The etch step (*Si)2(*SiH)SiCl + HF(g) → (*Si)2SiClF + *SiH2 (HF breaking the Si-Si dimer bond) on Si(100)(2×1) with two H atoms per dimer (one on each Si) (1.18 nm² cell) was studied in rev-vdW-DF2//r²SCAN+rVV10 (remark: not checked against measurements), where its reactant adsorption energy (negative if bound) equals -0.32 eV and its reaction energy ΔEr (product relative to isolated reactants) equals -1.16 eV.